Computed values

BaMgB2O5 (space group C2, monoclinic), (100) plane strained biaxially by +0.5%; HSE12s; calculated lowest direct bandgap 6.785 eV; E<sub>strained</sub> − E<sub>unstrained</sub> 0.224 meV atom⁻¹; ⟨σ<sub>∥</sub>⟩ (tension positive) 0.548 GPa
Hf3TaCN3 (space group Pmmm); MS0; atomic volume 11.4 Å³/atom
Ga<sub>3</sub>Al<sub>3</sub>P<sub>2</sub>Sb<sub>4</sub> (space group P3m1, #156); LAK (remark: doubtful: it includes the strain energy of another functional's geometry); E<sub>f</sub> -0.26 eV atom⁻¹
ZrTiZn (space group P4/mmm, #123); r²SCAN; density 6.207 g/cm^3; average nearest-neighbor distance 2.837 Å; a-axis length 3.165 Å; lattice parameter c 10.92 Å; avg. 1NN shell distance (Zn site) 2.903 Å